First-principles data

PBE0-D3(BJ)/SMD//B3LYP-D4 run on neutral Cd–S bond hydrolysis in Cd(OH)(H2O)2–SH (CdS cluster model) in water, 3 further explicit waters, in pure water, hydrolysis (remark: this method missed its lab check; the metal has fewer neighbors than in many solids, so may react far more easily than its film; the metal may hold too few waters; ωB97M-V's barriers on metals are below measured ones) finished: ΔG‡ at 25 °C (maximum rise in G from the reactants or any prior minimum) = 69.3 kJ mol⁻¹, common logarithm of the transition-state theory (TST) rate per bond per second in pure water at 25 °C = 0.7
DD-PBE0 on HSE06 geometries run on rutile titanium(IV) oxide, cobalt at the titanium position (CoTi), charge +2, spin 3/2, about Cs symmetry (remark: a lower, rearranged state exists) finished: total net spin on cobalt atoms = 0.62 electrons, total net spin on oxygen atoms = 2.49 electrons, total net spin on titanium atoms = -0.11 electrons
DFT-r2SCAN run on amorphous mixed oxide of indium, gallium and zinc in the atomic proportions 3:1:1, O atom (bonded to 2 In and 1 Ga; 2.84 Å from the defect) at an O vacancy (charge 0; the missing O was bonded to 2 In and 1 Ga; nearest metals In at 1.4 Å, Ga at 1.8 Å, In at 2.9 Å, In at 3.3 Å and Zn at 3.5 Å) (remark: such values missed their lab check; a learned potential made the glass; includes a lasting rearrangement of the glass) finished: electric quadrupole coupling constant C_Q of the O-17 nucleus = 5.98 MHz, η_Q = 0.20
LAK on r²SCAN geometries run on a-InGaO (In:Ga = 3:1), In atom (bonded to 5 O; to 6 O without the defect; 2.45 Å from the defect) at an O vacancy (charge +2; the missing O was bonded to 3 In and 1 Ga; nearest metals In at 2.1 Å, Ga at 2.4 Å, In at 2.5 Å, In at 2.7 Å and Ga at 3.3 Å) (remark: such values missed their lab check, which had only other elements; a learned potential made the glass) finished: indium-115 quadrupolar coupling C_Q = 204 MHz
DFT-HSE06 run on rutile tin(IV) oxide, tungsten at the tin position (WSn), charge +1, spin 1/2, about D2h symmetry, nucleus: O with 1 W at 1.99 Å and 2 Sn at 2.10 to 2.11 Å, 1.99 Å from the atom with the most spin, mean of 4 alike (remark: sensitive to the k-mesh) finished: smallest-magnitude principal value of the ¹⁷O hyperfine tensor = -3.30 MHz, oxygen-17 hyperfine interaction tensor eigenvalue with the middle absolute value = 4.44 MHz, ¹⁷O HFC principal value A_ii (greatest in magnitude) = 6.59 MHz, core correction A_1c to the ¹⁷O Fermi-contact hyperfine coupling = -1.00 MHz
DD-r²SCAN run on elemental silicon, tellurium–selenium complex (TeSi–SeSi), net spin 1 μB at charge +1 and 0 μB at charge 0 (remark: depends on the cell's size; such barriers missed their lab check, and real ones can be far lower) finished: Marcus-theory energy barrier to electron capture, initial charge +1 = 0.30 eV
r²SCAN+rVV10 run on hydroxylated α-Al2O3(0001) slab bearing 15.3 bridging OH per square nanometer of surface, gain peak (mostly the O-H stretch of hydrogen-bonded OH bonded to two Al and Hf) in the infrared difference spectrum (after less before, reacting groups only, field normal to the surface, 20 cm-1 line width) of the step O-H* + O-Hf(OH)3* → (O)2Hf(OH)2* + H2O (earlier: HfCl4 binds at O-H and loses Cl as HCl, then H2O replaces the grafted group's Cl with OH, releasing HCl (three times)), 1.4 nm² cell (remark: such values missed their lab check in r2SCAN+rVV10; the product may have lower forms) finished: harm. freq. = 3480 cm^-1
DFT-r2SCAN run on amorphous In-Zn oxide (In:Zn = 5:1), O atom (bonded to 3 In and 1 Zn; 3.86 Å from the defect) at an O vacancy holding one H (charge -1; as H on metal; the missing O was bonded to 4 In; nearest metals In at 1.7 Å, In at 2.4 Å, In at 2.4 Å, In at 2.8 Å and Zn at 3.4 Å) (remark: such values missed their lab check; a learned potential made the glass; metals trap two of the electrons, and in HSE06 such forms are almost never as stable as charge +1) finished: electric quadrupole coupling constant C_Q of the O-17 nucleus = -1.09 MHz, η_Q = 0.66
r²SCAN ΔSCF on r²SCAN+rVV10 geometries run on clean Ru(0001) surface, C atom (bonded to N and 3 C; one of 2 alike) of intact adsorbed W(NtBu)2(NMe2)2, coverage 0.63 per nm² (remark: its lab check passed, but had no case like this; partly dissociated, with a bond stretched by over 18%; at best metastable, as a reacted form is lower) finished: C 1s BE (vs. E_F, one-point calibration to experiment) = 285.67 eV
DFT-HSE06 run on monoclinic HfO2 (P21/c), Si on Hf's site next to interstitial Cu, charge +2, spin 1/2, about C1 symmetry, nucleus: Hf with 7 O at 2.04 to 2.26 Å, 3.97 Å from the atom with the most spin (remark: hardly checked against measurements for such a metal; the isotropic part lacks core polarization) finished: ¹⁷⁷Hf principal hyperfine coupling constant (smallest in magnitude) = 1.92 MHz, hafnium-177 hyperfine interaction tensor eigenvalue with the middle absolute value = 1.98 MHz, largest-magnitude principal value of the ¹⁷⁷Hf hyperfine tensor = 4.26 MHz
RPBE//r²SCAN+rVV10 run on Ge(100)-(2×1), with one Cl on each dimer atom, after replacing 4.7 Cl per nm² by F, reaction Cl(surface) + 1/2 F2(g) → F(surface) + 1/2 Cl2(g), 1.28 nm² cell (remark: r2SCAN+rVV10 missed its lab check on metals) finished: mean energy change of the reaction on going from zero to this coverage = -1.55 eV
r²SCAN on PBEsol geometries run on wolfram (No. 229), randomly placed Re atoms on W sites, 6.0 per 100 lattice sites finished: approximate percentage of the projected density of states at E_F on W atoms = 92 %, approximate percentage of the projected density of states at E_F on Re atoms = 8 %
r²SCAN+rVV10 run on OH/H2O-terminated AlN(0001) (3:1 ratio, all surface Al atoms capped), band of the O-H stretch of weakly hydrogen-bonded OH bonded to Al (the lower in wavenumber of 2 such; 6 modes per cell), 1.0 nm² cell (remark: the slab has an unscreened polarization field) finished: average length of the stretching bonds = 0.967 Å, H···O H-bond distance = 2.37 Å
HSE06 ΔSCF on r²SCAN+rVV10 geometries run on GaN(10-10) surface with every topmost Ga capped by one NH2 and every topmost N by one H, O atom (bonded to N and Ga of the surface; accepting an H bond from N) of reacted atomic O (turned into H2NO (with NH2 from the slab, on Ga)), coverage 1.01 per nm² (remark: not checked against measurements; other products may be lower) finished: oxygen 1s core-electron binding energy shift (ΔCEBE) from O bonded to 2 H in gaseous H2O = -4.16 eV
HISS run on interstitial O near the interface of SiO2 on Si0.5Ge0.5(001) strained to Si, 1.7 Å into the Si0.5Ge0.5 from interface 1, bonded to 2 Si at charge 0, bonded to 3 Si at charge -2 (remark: one site in one model; one charge is only metastable; its depth differs with its charge; the same calculation in HSE06 missed its lab check) finished: 0/-1 trap level above the Si0.5Ge0.5 valence band edge = 4.95 eV, 0/-2 trap level above the Si0.5Ge0.5 valence band edge = 2.86 eV
DFT-r2SCAN run on N_Si + H near the HfO2/Si(001) interface, 1.8 Å into the Si from interface 1, the upper (001) face of Si against HfO2 (remark: one site in one model; includes a wider rearrangement of the stack; the passivant doesn't stay bonded at the defect; not checked against measurements) finished: binding energy with respect to atomic H (positive = exothermic binding), q = +1 → +1 = 1.57 eV, binding energy with respect to atomic H (positive = exothermic binding), q = -1 → -1 = 1.80 eV
DFT-r2SCAN run on monoclinic ZrO2 (P21/c), Nb on Zr's site next to Sr on Zr's site, charge -1, atom: O with 1 Nb at 1.84 Å, 1 Zr at 2.18 Å and 1 Sr at 2.35 Å, 1.8 Å from the defect finished: O Bader charge q (ground state) = -1.17 e, shift in the QTAIM atomic charge of O from its value in the defect-free crystal = 0.13 e
r²SCAN+rVV10 run on WO3 in non-crystalline form, reaction W-O + HCl → W-Cl + H-O of one molecule with one W-O bond, at one 1.7 Å bond picked for a low transition state, with the attacked W bonded to 5 O, and the leaving O to 1 W, at the transition state (remark: a learned potential made the glass; other bonds change too; its cells are open ones, with large voids; the attacked bond doesn't fully break) finished: Bader atomic charge Q of the attacked tungsten centre = 3.02 e, partial charge (Bader) on the leaving O = -0.92 e, atoms-in-molecules (AIM) net charge of the molecule's chlorine = -0.48 e, AIM charge on the hydrogen atom being transferred = 0.50 e
LAK ΔSCF on r²SCAN geometries run on amorphous In-Ga-Zn oxide (In:Ga:Zn = 1:2:1), O atom (neighbours In at 2.12 Å (which has 5 O), In at 2.18 Å (5 O), In at 2.19 Å (5 O), In at 2.23 Å (6 O); 2.71 Å from the defect) at an O vacancy (charge +2; the missing O was bonded to 2 In, 1 Ga and 1 Zn; nearest metals In at 2.3 Å, In at 2.5 Å, Ga at 2.5 Å, Zn at 2.5 Å and In at 3.3 Å) (remark: not checked against measurements; a learned potential made the glass; without the cell's charged background, about 0.2 eV higher per unit of positive charge) finished: oxygen 1s core-level binding energy minus its mean value in the film without defects = 0.29 eV
DFT-r2SCAN run on zirconium boride (No. 191), rhenium diffusion by exchange with a vacancy, on Zr's site, paired with a vacancy of Zr (remark: not checked against measurements; may not be converged with the cell's size) finished: solute–vacancy binding enthalpy at 0 K (positive when the pair is bound) = 0.82 eV
DFT-HSE06 run on C_O + H near the interface of amorphous HfO2 on amorphous InGa3Zn2O8, 1.9 Å into the amorphous InGa3Zn2O8 from interface 1 (remark: one site in one model) finished: spin-only total magnetic moment of the supercell, charge state +1 = 0.00 μ_B
DFT-HSE06 run on Al7BN8 (No. 8), cerium at the boron position (CeB), an ordered alloy (remark: the carriers may be the host's own; a charge may not be stable; not checked against measurements) finished: lower limit of the stable charge states = -2 e
r²SCAN+rVV10 run on α-cristobalite SiO2(101) with 4.9 single silanols per nm², reaction O-H* + Si(OEt)4 + H2O → O-Si(OEt)3* + EtOH + H2O (first ligand exchange), 1.63 nm² cell (remark: not checked against measurements) finished: energy of co-adsorbing both molecules before reaction, negative if bound = -2.15 eV, ΔE_rxn (separated reactants → separated products) = -0.85 eV, reaction energy at the best site found, after byproduct desorption and relative to the separated reactants = -1.07 eV, E(adsorbed products before desorption) − E(separated reactants) = -2.01 eV, desorption energy of both products into the gas phase = 1.16 eV
harmonic transition-state theory on rev-vdW-DF2 run on surface SiH3N(CH3)2 splitting into N(CH3)2 and SiH3, all adsorbed, on Ni/Si-terminated NiSi(111) precovered with 1.3 iPr-amd per nm², 1.54 nm² cell, iPr-amd: N,N'-diisopropylacetamidinate (remark: this method missed its lab check on clean surfaces' barriers; an adsorbed state may be short-lived; only an estimate, as no saddle converged; may be too fast, as any rise to the separated fragments isn't counted) finished: decadic logarithm of the forward rate coefficient in s⁻¹ at 200 °C = 11.5, decadic logarithm of the forward rate coefficient in s⁻¹ at 300 °C = 11.8, decadic logarithm of the forward rate coefficient in s⁻¹ at 400 °C = 12.0
optB88-vdW//rev-vdW-DF2 run on reaction Al(CH3)2Cl* → Al(CH3)Cl* + CH3* on Al/Sc-terminated Al3Sc(111) precovered with 7.7 Br per nm², 1.16 nm² cell (remark: the same calculation in rev-vdW-DF2 missed its lab check on clean surfaces' barriers) finished: transition-state energy relative to the adsorbed reactant = 1.96 eV, saddle-point energy with respect to the gaseous reactant = 1.33 eV
r²SCAN+rVV10 run on Nb(110) slab, initially bare, with F surface coverage of 3.3 atoms per square nanometre, 0.92 nm² cell (remark: from a provisional projection) finished: mean ICOHP of the intact Nb–Nb back bonds before modification, for surface Nb bonded to 1 F of the added atoms = -2.13 eV, bond-averaged ICOHP for intact back bonds from surface Nb with 1 added F to neighboring Nb, after modification = -2.01 eV
PBEsol on HSE06 geometries run on cubic diamond (carbon), vanadium substitutional, charge 0, spin 1/2, about D2d symmetry, nucleus: C with 4 C at 1.54 to 1.56 Å, 2.96 Å from the atom with the most spin, mean of 8 alike (remark: not a gapped ground state in this method) finished: ¹³C Fermi contact term a = 0.63 MHz, b(¹³C) (where A∥ = a + 2b) = 0.76 MHz, atomic spin population (Voronoi partitioning) = 0.002 electrons
optB88-vdW//rev-vdW-DF2 run on dissociation of adsorbed O2 into 2 adsorbed O atoms on Ir(211) at an EtCp coverage of 1.6 nm⁻², 1.82 nm² cell (remark: the same calculation in rev-vdW-DF2 missed its lab check on clean surfaces' barriers; no saddle was found on the path) finished: E_max(proposed path) − E(separately adsorbed products) = 2.70 eV, peak energy of the proposed reaction pathway with respect to the gaseous reactant = -2.71 eV
r²SCAN+rVV10 run on lone tantalum (Ta) atom on free-standing pristine monolayer 1H-MoS2, lattice stretched 4% in both in-plane directions, where it lands (remark: this method missed its lab check) finished: atom-to-midplane distance of the sheet = 2.43 Å
harmonic transition-state theory on r²SCAN+rVV10//rev-vdW-DF2 run on the reaction H2O2* → 2 OH* on Mo(110) precovered with 2.3 acac per nm², 1.75 nm² cell, acac: acetylacetonate (remark: the same calculation in rev-vdW-DF2 missed its lab check on clean surfaces' barriers; the layer rearranges into a lower form than its reference; the layer has a lower arrangement that the search missed; no saddle, as the path falls straight to the products; may be too fast, as any rise to the separated fragments isn't counted; a reactant or product has no intact minimum) finished: log10 of the reverse rate coefficient in s⁻¹ per surface site at 300 °C, for unit coverages of the reacting species = -31.1
ωB97X-D3(BJ) run on pre-reaction complex of the gas-phase ligand exchange Ga(CH3)F2 + Al(CH3)3 → Ga(CH3)2F + Al(CH3)2F, singlet finished: relative entropy at 298 K and 1 bar (vs. separated reactants) = -187.5 J/(mol K), Ga–Al distance for the extra bond between the two reactants = 2.51 Å, Mayer bond order for the additional inter-reactant Ga-Al bond = 0.25, C–Al distance for the extra bond between the two reactants = 2.19 Å, Mayer bond order for the additional inter-reactant C-Al bond = 0.55, sum of Hirshfeld atomic charges Σq over the fragment from reactant 1 = -0.12 e
RPBE at r²SCAN's lattice run on zinc telluride, vacancy–phosphorus complex (VTe–PTe), charge +1, Cs symmetry, local vibrational mode: the 2nd highest of 4 finished: harmonic vibrational frequency (64-site supercell, single k-point) = 355 cm^-1